At the PET-OMat-S (machine-learned potential) level, PuRh$_{3}$ in Pm-3m (+2% (110) biaxial strain) shows an E$_{strain}$ of 10.92 meV/atom and a mean in-plane stress (negative in compression) of 5.269 GPa.

At the DFT-PBEsol level, Ba2UCdO6 in Fm-3m shows a cell volume per atom of 15.9 Å3/atom.